MgCd2SeTe2 (Cm), at 4 GPa
functional: r2SCAN-L
volume per atom: 30 Å³ per atom

Ag3PtCu2Al2 (Fmmm)
functional: DFT (r2SCAN)
mean nearest-neighbour (NN) distance of silver for a coordination number of 12: 2.756 angstrom

Rh5Cd (P4/mmm), -1.2% uniaxial strain along [110]
functional: WC
electronic DOS in a window of about ±0.2 eV centered on the Fermi energy: 1.308 states/eV per atom

Cd$_3$PClI$_2$ (Pm)
functional: DFT (r2SCAN)
enthalpy of formation: -0.7 eV atom⁻¹

Al4AsSe3 (I4/mmm), on the lattice of Al4AsS3
functional: DFT (r2SCAN)
lowest optical-branch frequency at the BZ center (negative for an imaginary mode): 94.36 cm⁻¹

HfSnSe4 (C2/m)
functional: BEEF-vdW
electronic DOS in a window of about ±0.2 eV centered on the Fermi energy: 0.262 states/eV per atom

CoRh$_2$Zn (P4/mmm)
functional: DFT-PBEsol
enthalpy of formation: -0.1 eV atom⁻¹

ordered Ge$_{0.5}$Si$_{3.5}$C (R3m), -3% biaxial strain in the (0001) plane
functional: HSE03
volume per atom: 16 Å³ per atom